Simulation summary

With harmonic transition-state theory on optB88-vdW//rev-vdW-DF2, we obtain for the reaction Ru(cymene)(tmm)* → Ru(cyclo[C(C(CH3)2)CHCHC(CH3)CHCH])(tmm)* + H* on Ru(0001) precovered with 5.0 H per nm² (1.59 nm² cell, cymene: p-cymene, tmm: trimethylenemethane) (remark: the same calculation in rev-vdW-DF2 missed its lab check on clean surfaces' barriers; the search may have missed a lower arrangement of the layer; any barrier to entering the layer is left out; may be too fast, as any rise to the separated fragments isn't counted) a log10 of the unblocked reaction probability per gas-surface encounter at 300 °C (no blocking by the layer) of 0.0.
With harmonic transition-state theory on r²SCAN+rVV10//rev-vdW-DF2, we obtain for the reaction Si2H6* → 2 SiH3* on Rh(111) precovered with 6.0 Cl per nm² (1.01 nm² cell) (remark: the same calculation in rev-vdW-DF2 missed its lab check on clean surfaces' barriers; the path may rise further; only an estimate, as no saddle converged; the slab's lower magnetic state isn't used; further bonds break past the saddle) a log10 of the unblocked reaction probability per gas-surface encounter at 300 °C (no blocking by the layer) of -0.4.
Calculations on the reaction AlH3(N(CH3)3)* → AlH3* + N(CH3)3* on Al/Sc-terminated Al3Sc(111) precovered with 10.3 Sc per nm² (1.16 nm² cell) with harmonic transition-state theory on optB88-vdW//rev-vdW-DF2 (remark: the same calculation in rev-vdW-DF2 missed its lab check on clean surfaces' barriers; may be too fast, as any rise to the separated fragments isn't counted; further bonds break past the saddle) yield a log10 of the reaction probability per incident gas molecule at 300 °C of 0.0.
Calculations on the reaction Mo(CH2CHCH2)Cp(CO)2* → MoCp(CO)2* + CH2CHCH2* on Mo(110) precovered with 11.4 H per nm² (1.75 nm² cell) with harmonic transition-state theory on RPBE//rev-vdW-DF2 (remark: the path may rise further; only an estimate, as no saddle converged; may be too fast, as any rise to the separated fragments isn't counted) yield a log10 of the unblocked reaction probability per gas-surface encounter at 300 °C (no blocking by the layer) of -6.4.
With harmonic transition-state theory on RPBE//rev-vdW-DF2, we obtain for the reaction Al(CH3)3* → Al(CH3)2* + CH3* on Al-terminated θ-CuAl2(001) precovered with 1.6 dmap per nm² (1.83 nm² cell, dmap: 1-dimethylamino-2-propoxide) (remark: the layer rearranges into a higher form than its reference, and a lower one may exist; may be too fast, as any rise to the separated fragments isn't counted) a log10 of the unblocked reaction probability per gas-surface encounter at 300 °C (no blocking by the layer) of -7.8.
With harmonic transition-state theory on rev-vdW-DF2, we obtain for the reaction Si2H6* → 2 SiH3* on Si-terminated tetragonal MoSi2(112) precovered with 12.1 O per nm² (1.24 nm² cell) (remark: this method missed its lab check on clean surfaces' barriers; the layer has a lower arrangement that the search missed; the surface itself rearranges; the layer rearranges into a lower form than its reference; may include a further rebuilding of the surface; only an estimate, as no saddle converged) a log10 of the unblocked reaction probability per gas-surface encounter at 300 °C (no blocking by the layer) of -17.4.
Calculations on the loss of one H atom from adsorbed NH₃ to the Ir(111) surface, leaving NH₂* and H*, at a fluorine precoverage of 13.6 atoms per nm² (1.03 nm² cell) with harmonic transition-state theory on optB88-vdW//rev-vdW-DF2 (remark: the same calculation in rev-vdW-DF2 missed its lab check on clean surfaces' barriers; any barrier to entering the layer is left out) yield a log10 of the unblocked reaction probability per gas-surface encounter at 300 °C (no blocking by the layer) of 0.0.
With harmonic transition-state theory on optB88-vdW//rev-vdW-DF2, we obtain for the reaction Al(C2H5)3* → Al(C2H5)2* + C2H5* on Al/Ni-terminated NiAl(110) precovered with 4.3 CO per nm² (0.94 nm² cell) (remark: the same calculation in rev-vdW-DF2 missed its lab check on clean surfaces' barriers; may be too fast, as any rise to the separated fragments isn't counted) a log10 of the unblocked reaction probability per gas-surface encounter at 300 °C (no blocking by the layer) of 0.0.